Computed values

* SbMe3 adsorbed on bare Cu(111), coverage 1.14 per nm², intact: rev-vdW-DF2 shortest bond from adsorbate Sb to surface Cu 2.73 Å
* bixbyite In2O3 (Ia-3), N on O's site, neutral, 1 unpaired electron, 1e20 defects/cm³: r²SCAN + T-matrix and Boltzmann transport (remark: this method missed its lab check; leaves out scattering by the defect's spin or reorientation) lattice thermal conductivity at 200 K 21.1 W/(m K), lattice thermal conductivity at 400 K 9.26 W/(m K), lattice thermal conductivity at 600 K 6.18 W/(m K)
* 2H-aluminum nitride, magnesium substituting for aluminum, in its lowest form at each charge: DFT (r2SCAN) (remark: not checked against measurements) lowest principal value of the elastic dipole (positive if it expands the crystal) (charge -1, Fermi level at the valence band top) -0.6 eV, middle principal value of the elastic dipole (positive if it expands the crystal) (charge -1, Fermi level at the valence band top) 10.6 eV, highest principal value of the elastic dipole (positive if it expands the crystal) (charge -1, Fermi level at the valence band top) 10.6 eV
* surface reaction CH2N(C)CH2(a) → CH2NC(a) + CH2(a) over Ni-terminated Ni2Si(100) (δ phase, axes b < a < c): RPBE//rev-vdW-DF2 activation barrier from the adsorbed reactant 0.98 eV
* short-circuited W(110)/Hf0.5Zr0.5O2(001)/W(110) capacitor with a polar Pca2_1 film, 8 cation planes thick, ordered alloy, bcc W strained to fit the film, abrupt single-domain model, polarization counted from cubic fluorite, with 1/2 H added for each outermost cation at its top interface, polarized away from the top interface, at the interface that the polarization points toward: r²SCAN+rVV10 (remark: not checked against measurements) areal density of contacts from the film's Hf to the electrode's W 15.1 per nm², shortest length of contacts from the film's Hf to the electrode's W 2.85 Å, mean length of contacts from the film's Hf to the electrode's W 3.31 Å
* zinc blende Ge0.5Si0.5, copper interstitial defect, ordered model, charge +1, no free-carrier scattering, 1e20 defects/cm³, 300 K, relaxation-time approximation: PBEsol (partly with r²SCAN force constants) + T-matrix and Boltzmann transport (remark: the same calculation in r2SCAN missed its lab check on dopants that give free carriers; the real, disordered material conducts heat much less well) phonon frequency (below which 50% of the heat is carried) 1.3 THz, phonon mean free path (below which 50% of the heat is carried) 310 nm
* molybdenum monocarbide (P-6m2, No. 187), Cu impurity, rich limits set by the pure elements or spontaneous vacancies, ignoring other compounds: DFT (r2SCAN) (remark: not checked against measurements) equilibrium activation energy of diffusion as an interstitial, from its most stable site (Mo-rich) 4.52 eV, equilibrium activation energy of diffusion as an interstitial, from its most stable site (C-rich) 4.94 eV
* titanium trialuminide (I4/mmm, No. 139), lithium substituting for titanium, rich limits set by the pure elements or spontaneous vacancies, ignoring other compounds: RPBE on r²SCAN geometries (remark: not checked against measurements) solution energy (Ti-rich, Li from bulk Li) 1.47 eV, solution energy (Al-rich, Li from bulk Li) -0.08 eV
* gas-phase dissociative ionization e⁻ + Se(SiMe3)F → SeF + SiMe3⁺ + 2 e⁻: B2GP-PLYP-D3(BJ)//ωB97X-D3(BJ) (remark: not checked against measurements) thermochemical threshold energy at 0 K 9.50 eV
* monoclinic hafnium oxide, molybdenum interstitial defect, charge +1, spin 1/2, about C1 symmetry, nucleus: Hf with 7 O at 2.04 to 2.26 Å, 4.93 Å from the atom with the most spin: r²SCAN on HSE06 geometries (remark: hardly checked against measurements for such a metal; the isotropic part lacks core polarization) isotropic ¹⁷⁷Hf hyperfine coupling a 15.0 MHz, axial ¹⁷⁷Hf hyperfine coupling b (A∥ = a + 2b) 0.88 MHz
* sphalerite-type GaN with Ca and Ti occupying 12.5% and 12.5% of the cation sublattice, respectively, stress-free, one quasi-random Ga36Ca6Ti6N48 cell: r²SCAN+rVV10 effective coordination number of N 3.7, mean bond length of N 1.961 Å
* amorphous 4:1:1 indium-gallium-zinc oxide, O atom (neighbours In at 2.10 Å (which has 5 O), In at 2.12 Å (6 O), In at 2.26 Å (6 O), In at 2.28 Å (5 O); 3.62 Å from the defect) at interstitial H (charge -1; as H on metal; nearest metals Zn at 1.7 Å, In at 2.1 Å, Ga at 2.2 Å, In at 3.2 Å and In at 3.7 Å): DFT (r2SCAN) (remark: not checked against measurements; a learned potential made the glass; usually not the lowest form at this charge; includes a lasting rearrangement of the glass; without the cell's charged background, about 0.2 eV higher per unit of positive charge; with the core hole its sign may differ) initial-state O 1s binding-energy shift (relative to its element's mean in the defect-free film) 0.11 eV, initial-state O 1s binding-energy shift (relative to the same atom without the defect) 0.81 eV
* hydroxylated monoclinic ZrO2(-111) with 4.5×10¹⁴ cm⁻² bridging OH groups, reaction OH* + MeSO3H → O3SMe* + H2O (surface group's replacement), 1.33 nm² cell: ωB97M-V//r²SCAN+rVV10 (remark: not checked against measurements) adsorption energy before reaction (negative if bound) -1.24 eV
* tungsten carbide (P-6m2, No. 187), suspended (0001)-oriented film, 4.12 nm in thickness,, 29 atomic layers, both faces W-terminated: DFT (r2SCAN) relaxed interlayer spacing (layers 1 and 2 from the top) 1.355 Å, relaxed interlayer spacing (layers 2 and 3 from the top) 1.445 Å, relaxed interlayer spacing (layers 3 and 4 from the top) 1.409 Å
* Au5Ca (F-43m, No. 216), r2SCAN structure: DFT (PBEsol) ballistic conductance per area (across the (001) plane) 0.374 ×10¹⁵ S/m², ballistic conductance per area (across the (110) plane) 0.378 ×10¹⁵ S/m², ballistic conductance per area (across the (111) plane) 0.381 ×10¹⁵ S/m²
* gas-phase dissociative electron attachment e⁻ + ZnH(NEtMe) → ZnH + NEtMe⁻: CCSD(T)//ωB97X-D3(BJ) (remark: not checked against measurements) thermochemical threshold energy at 0 K 2.64 eV
* a-In-Zn-O (cation ratio In:Zn = 2:1), In atom (bonded to 5 O at 2.07 to 2.31 Å), defect-free, quenched sample 1: HSE06 on r²SCAN geometries (remark: such values missed their lab check, which had only other elements; a learned potential made the glass) quadrupole coupling C_Q of ¹¹⁵In 399 MHz
* amorphous InGaZnO4, O atom (of a hydroxyl; neighbours Ga at 1.89 Å (which has 4 O), Ga at 1.89 Å (4 O); H at 1.005 Å; 1.0 Å from the defect) at interstitial H (charge +1; as a hydroxyl; nearest metals Ga at 2.4 Å, Zn at 2.6 Å, Ga at 2.6 Å, Ga at 3.1 Å and Zn at 3.1 Å): LAK on r²SCAN geometries (remark: such values missed their lab check; a learned potential made the glass) quadrupole coupling C_Q of ¹⁷O 6.67 MHz, field-gradient asymmetry η 0.57
* co-substituted antipolar Pbca-HfO2 with V at a cation fraction of 12.5% and N at an anion fraction of 6.25%, stress-free, one quasi-random Hf28V4O60N4 cell: HSE06 on r²SCAN+rVV10 geometries (remark: not checked against measurements) energy relative to the polar Pca21 phase 41.0 meV per formula unit
* c-boron phosphide, indium substituting for boron: DD-RSH-CAM (remark: this charge state isn't settled) distance from the In atom to its nearest neighbour, P (charge +1) 2.28 Å, displacement of the In atom from the lattice site (charge +1) 0.07 Å
* β-Si3N4(0001) with 6.0 OH and 6.0 NH per nm², band of the bend of OH bonded to Si (mixed with the bend of NH bonded to two Si; motion of the slab's own bonds; 9 modes per cell), 1.5 nm² cell: rev-vdW-DF2 (remark: not checked against measurements) infrared intensity (per cell, field normal to the surface) 220 km/mol
* the gas-phase dissociative electron attachment e⁻ + Se(vinyl)Cl → Se(vinyl) + Cl⁻: PBE0-D3(BJ)//ωB97X-D3(BJ) (remark: not checked against measurements) thermochemical threshold energy at 0 K -0.95 eV
* two-atom system of uncharged Ne and Ti in free space, lowest electronic state found, classical scattering by the repulsive part of the potential, by centre-of-mass energy: scalar-relativistic LDA (remark: not checked against measurements) momentum-transfer cross section (at 100 eV) 2.50 Å², momentum-transfer cross section (at 300 eV) 1.35 Å², momentum-transfer cross section (at 1000 eV) 0.652 Å², momentum-transfer cross section (at 3000 eV) 0.276 Å²
* Ga5Ta6 (P63/mmc, No. 194), r2SCAN structure: LAK + Boltzmann transport with a constant mean free path (remark: not checked against measurements) transverse orbital magnetoresistance Δρ/ρ (averaged over three axes, with field times mean free path at 100 T nm) 2.5 %, transverse orbital magnetoresistance Δρ/ρ (averaged over three axes, with field times mean free path at 1000 T nm) 58 %, longitudinal orbital magnetoresistance Δρ/ρ (averaged over three axes, with field times mean free path at 100 T nm) 1.4 %, longitudinal orbital magnetoresistance Δρ/ρ (averaged over three axes, with field times mean free path at 1000 T nm) 23 %
* Ru(0001), with a quarter layer of O in hcp hollows (2×2), surface Ru atom (bonded to O and 9 Ru, and to Cl of the adsorbate; 1.1 Å below the adsorbate-free surface's top heavy atom; one of 4 alike) beside reacted PCl3 (split into ClP (on O and Ru) and 2 × Cl (on Ru)), coverage 0.99 per nm²: r²SCAN+rVV10 (remark: other products may be lower) bond length Ru-O 2.03 Å, shortest bond length Ru-Ru 2.59 Å, longest bond length Ru-Ru 2.86 Å, bond length Ru-Cl (to the adsorbate) 2.47 Å
* Hf0.5Zr0.5O2 with the monoclinic P21/c structure, Ca acceptors on 3.12% of the cation sublattice, O-site vacancies (1.56%) providing charge compensation, clamped to the polar phase's (001) plane at +1% biaxial strain, in its own lowest orientation, one quasi-random Zr16Hf15CaO63 cell: DFT (r2SCAN) (remark: not checked against measurements) shortest edge of the pseudocubic cell 5.106 Å, middle edge of the pseudocubic cell 5.271 Å, longest edge of the pseudocubic cell 5.322 Å
* the reaction Ti(N(CH3)2)2(C2H4)Cl* → Ti(N(CH3)2)2Cl* + C2H4* on Al-terminated γ-TiAl(110): harmonic transition-state theory on optB88-vdW//rev-vdW-DF2 (remark: the same calculation in rev-vdW-DF2 missed its lab check on barriers; the program warned about an electronic state) log10 of the forward rate constant in s⁻¹ (200 °C) 7.7, log10 of the forward rate constant in s⁻¹ (300 °C) 8.8, log10 of the forward rate constant in s⁻¹ (400 °C) 9.6, log10 of the backward rate constant in s⁻¹ (300 °C, per site at unit coverages) 8.3
* (101)-oriented α-cristobalite SiO2 with 4.9 × 10¹⁴ single ≡Si-OH groups per cm², ordered monolayer of the silanetriol C11H26O4Si (O-H* + R-Si(OH)3 → O-Si(OH)2R* + H2O, R = 11-hydroxyundecyl), 2.45 molecules per nm², 1 per cell: r²SCAN+rVV10 on rev-vdW-DF2 geometries (remark: this kind of calculation missed its lab check; such changes were mostly too negative; the silanes aren't cross-linked) change in work function on coating (the step in the vacuum level, with no band bending) -0.61 eV
* reaction InBr3(thf)(g) + e⁻ → InBr3⁻(g) + THF(g), thf: tetrahydrofuran: PBE0-D3(BJ)//ωB97X-D3(BJ) (remark: not checked against measurements) thermochemical threshold energy at 0 K -1.41 eV
* *WO2F → *WOF + *O over W(110): r²SCAN+rVV10//rev-vdW-DF2 (remark: this method puts whole depositions too far uphill) reaction energy (each species adsorbed separately) -0.75 eV
* *CH2OH → *CHOH + *H over Mo(111): rev-vdW-DF2 C-H distance in the transition state (breaking bond) 1.66 Å, magnitude of the transition state's imaginary frequency (rigid slab) 861 cm-1, net Bader charge on the adsorbate in the transition state -0.82 e, zero-point correction to the forward barrier -0.15 eV
* N on O's site in amorphous Ga-Zn oxide (Ga:Zn = 1:5), at an O site originally bonded to Ga at 1.82 Å, Zn at 1.94 Å, Zn at 2.07 Å, Zn at 2.11 Å: HISS (remark: a learned potential made the glass; not checked against measurements, and a related check on crystals missed; one site in one model; includes a lasting rearrangement of the glass) transition level below conduction band (+1/-1) 1.40 eV, transition level above valence band (+1/-1) 2.06 eV